Calculations on B hopping along Si²⁺-O-Si⁴⁺ at a Si(001)/SiO2 interface, model B (across 21: Si-O-Si 150°) with charge +1 with r2SCAN (VASP, on a learned potential's structure, mesh: 2) yield an energy barrier for the hop of 1.24 eV.
Calculations on O/Ir(111) (100 L O2 at 300 K) with kinetic Monte Carlo on BEEF-vdW (Quantum ESPRESSO) yield a Θ(O) of 0.55 ML.
With r2SCAN (VASP, relaxed, arrangements: 3), we obtain for P migration along the Si⁰–Si³⁺–O path at the Si(001)/SiO2 interface (model A, entry 5, Si–Si = 2.33 Å, Si–O–Si = 131°) an E_final − E_initial for the jump of 2.71 eV.
With r2SCAN (VASP, relaxed, k points: 4), we obtain for sample 4 of the contact of amorphous Ti0.50(Si,Ge)0.50 on Si0.5Ge0.5 with Ge replaced by Se at plane 5, site 3 (1 Ge and 3 Si neighbours) a segregation energy with respect to a bulk site of -0.5 eV, a change in electron barrier height (ΔΦB,n) of -0.490 eV and a dopant-induced volume change of 6.75 Å³.
Calculations on a Σ3(112) grain boundary in W with H in hole 1 with DFT (r2SCAN) yield an average segregation energy per defect of -0.61 eV, a grain boundary energy per unit area of 0.0500 J/m^2 and an excess volume per unit area of 0.185 Å.
With r2SCAN (VASP, on a learned potential's structure, cutoff ev: 450, mesh ang: 32), we obtain for a Σ5(310) Cu grain boundary with O at interstitial sites 1, 2 and 3 an average segregation energy per defect of -1.20 eV.
With LDA (VASP, on a learned potential's structure, mesh ang: 44), we obtain for a Σ5 (210) boundary in molybdenum a grain boundary energy per unit area of 2.154 J/m^2.
With kinetic Monte Carlo on the mean of r2SCAN and BEEF-vdW, we obtain for oxygen adsorbed on a single atomic layer of rhodium on iridium (111) after a dose of 100 langmuir of O2 at 600 kelvin a Θ(O) of 0.52 ML.
With DFT (r2SCAN), we obtain for the aluminum dopant replacing silicon at site 4 of atomic plane 4 (coordinated by 4 Si) at the interface between silicon and amorphous Ti0.50Si0.50, sample 9 a dopant-induced volume change of 1.48 Å³, a residual energy after dopant removal of 0.0014 eV and an absolute value of the volume change that persists after the dopant is removed of 0.28 Å³.
Calculations on the reaction between HF and the H2Si group in an H-passivated Si2O2 ring cluster with CCSD(T) (PySCF, basis: def2-TZVPD) yield a barrier of 0.420 eV.
Calculations on substitutional B on Si site 1 (1 Ti and 4 Si neighbors) in layer 2 of the a-Ti0.50Si0.50/Si interface (sample 11) with a tunnelling model on r2SCAN (VASP, relaxed) yield a common logarithm of the specific contact resistance ρc in Ω·cm² of -8.90.
Calculations on sample 9 of the contact of amorphous Ti0.50(Si,Ge)0.50 on Si0.5Ge0.5 with Ge replaced by P at plane 5, site 3 (3 Ge and 1 Si neighbours) with HSE06 with spin–orbit coupling yield a segregation energy with respect to a bulk site of -0.34 eV and a change in electron barrier height (ΔΦB,n) of -0.960 eV.
With r2SCAN (VASP, free layers: 3, k points: 12, layers: 7), we obtain for oxygen on Tc(0001) at +1% strain an Ead of O at 1/4 ML coverage of -3.92 eV and a ΔE_ads(O, 1/4 → 1/2 ML) of -3.63 eV.
With HSE06 with spin–orbit coupling, we obtain for gallium replacing silicon at site 1 (surrounded by 2 Ge and 2 Si) in atomic layer 1 of sample 13 of an amorphous Ti0.50(Si,Ge)0.50 contact on Si0.5Ge0.5 a segregation energy with respect to a bulk site of -0.43 eV and a change in electron barrier height (ΔΦB,n) of 0.110 eV.
Calculations on O on Cr/V/Cr(110) (ε = +3%) with the mean of r2SCAN and BEEF-vdW yield a differential O adsorption energy from 1/2 to 1 ML of -2.92 eV and a layer inversion energy for the two outermost layers under adsorbed oxygen of -0.27 eV per atom.
Calculations on the S jump along Si(0)–Si(II)–Ge (O replaced by Ge) in model B of the interface between Si(001) and SiO2 (case 45, Si–Si distance 2.33 Å, Si–O–Si angle 149°) with hybrid DFT (HSE06) yield an E_f (relative to the atom in c-Si) of -1.29 eV, an E_final − E_initial for the jump of -0.700 eV and an energy barrier for the hop of 1.67 eV.
With r2SCAN (CP2K, on a learned potential's structure, mesh ang: 28, transmission mesh ang: 130), we obtain for a Σ3 (110) twist boundary in copper with carbon replacing the host atom at the compressed site a GB resistance-area product (RA) of 0.51 fΩ m².
With DFT (r2SCAN), we obtain for As for Ge in the film (site 6, with 7 Ti, 1 Ge and 1 Si as neighbours) at a contact of amorphous Ti0.50(Si,Ge)0.50 on Si0.5Ge0.5, sample 4 a dopant-induced volume change of 0.0291 Å³, a residual energy after dopant removal of 0.00010 eV and an absolute value of the volume change that persists after the dopant is removed of 0.050 Å³.
With HSE06 with spin–orbit coupling, we obtain for Sn for Ge in plane 3 (site 1, with 4 Ge as neighbours) at a contact of amorphous Ti0.50Ge0.50 on Ge, sample 2 a segregation energy with respect to a bulk site of 0.08 eV and a change in electron barrier height (ΔΦB,n) of -0.018 eV.
Calculations on P for Si in plane 2 (site 1, with 3 Ge and 1 Si as neighbours) at a contact of amorphous Ni0.50(Si,Ge)0.50 on Si0.5Ge0.5, sample 4 with r2SCAN (our DFT code, unrelaxed, k points: 2) yield a segregation energy with respect to a bulk site of -0.97 eV and a change in electron barrier height (ΔΦB,n) of -0.341 eV.
With HSE06 with spin–orbit coupling, we obtain for the phosphorus dopant replacing silicon at site 4 of atomic plane 5 (coordinated by 4 Si) at the interface between silicon and amorphous Ti0.50Si0.50, sample 14 a segregation energy with respect to a bulk site of -0.17 eV and a change in electron barrier height (ΔΦB,n) of -0.750 eV.
Calculations on H3Si-SiH3 bond activation by insertion of P(NH2) with CCSD(T) at the basis limit yield an insertion barrier relative to separated reactants of 11.36 kJ mol⁻¹, a reaction energy E_rxn of -215.20 kJ mol⁻¹ and a S–T splitting of the inserting fragment of 1.18 kJ mol⁻¹.
With DFT (r2SCAN), we obtain for a (10-15) grain boundary in Ru with interstitial S at site 2 an average segregation energy per defect of -2.06 eV, a grain boundary energy per unit area of 0.9 J/m^2, an excess volume per unit area of 0.494 Å and a GB resistance-area product (RA) of 0.847 fΩ m².
With r2SCAN (our DFT code, on VASP's structure, k points: 4), we obtain for As_Si in the film at the a-Y0.33Si0.67/Si interface (sample 4, site 3, neighbors: 3 Y, 3 Si) a segregation energy with respect to a bulk site of -1.25 eV and a change in electron barrier height (ΔΦB,n) of 0.096 eV.
With CCSD(T) at the basis limit, we obtain for the reaction of (HO)3Si-OSiH3 with one HF molecule a barrier of 0.758 eV and an energy change of the reaction of -0.162 eV.
With DFT (r2SCAN), we obtain for Sb_Si in the film at the a-Y0.33Si0.67/Si interface (sample 4, site 3, neighbors: 3 Y, 3 Si) a dopant-induced volume change of 17.9 Å³, a residual energy after dopant removal of -0.010 eV and an absolute value of the volume change that persists after the dopant is removed of 0.67 Å³.
With DFT (r2SCAN), we obtain for boron replacing silicon at site 1 (surrounded by 1 Ge and 3 Si) in atomic layer 2 of sample 13 of an amorphous Ti0.50(Si,Ge)0.50 contact on Si0.5Ge0.5 a dopant-induced volume change of -11.4 Å³, a residual energy after dopant removal of 0.00046 eV and an absolute value of the volume change that persists after the dopant is removed of 0.13 Å³.
Calculations on O2 on Pd_ML/Pt(111) (θO = 3/8 ML, O away from the pair) with the mean of r2SCAN and BEEF-vdW yield an E_act (O2 diss.) of 0.53 eV, an energy of dissociative adsorption of O2 of -0.48 eV and a work function of the surface before the arrival of O2 of 6.18 eV.
With HSE06 (CP2K, on relaxed structures), we obtain for As hopping along Si⁰-Si³⁺-O at a Si(001)/SiO2 interface, model B (entry 5: Si-Si 2.34 Å, Si-O-Si 137°) at +0.4% strain an E_final − E_initial for the jump of 1.79 eV.
With BEEF-vdW (VASP, spin orbit: False, vacuum ang: 15), we obtain for O2 on an O-precovered Ru monolayer on Re(0001) (1/4 ML O) an E_act (O2 diss.) of 0.00 eV, an energy of dissociative adsorption of O2 of -3.79 eV and a work function of the surface before the arrival of O2 of 5.35 eV.
With r2SCAN (VASP, four layers), we obtain for O/Pd(111) at +1.5% strain an Ead of O at 1/4 ML coverage of -1.68 eV and a ΔE_ads(O, 1/4 → 1/2 ML) of -0.91 eV.
With PET-MAD (a learned potential, grain ang: 18, relaxed ang: 12), we obtain for a Σ11(113) iridium grain boundary containing interstitial nitrogen at position 1 in a 2-fold supercell an average segregation energy per defect of 0.44 eV, a grain boundary energy per unit area of 0.74 J/m^2 and an excess volume per unit area of 0.330 Å.